First-principles data

Calculations on gadolinium rhodium silicide (GdRh2Si2) (I4/mmm, No. 139) with rev-vdW-DF2 yield a ΔHf of -1.10 eV per atom.
With HSE06+D3, we obtain for Ba(N3)2 (barium diazide) (P2_1/m, No. 11) (remark: of the electrons alone, at long wavelengths) a refractive index n of 1.70 and a Δn of 0.314.